First-principles data

formula	symmetry	theory	divalent-to-trivalent valence transition energy [eV per ion]	volume reduction of the trivalent state relative to the divalent state [%]
YbCu2	Fd-3m	r2SCAN+U	0.27	4.3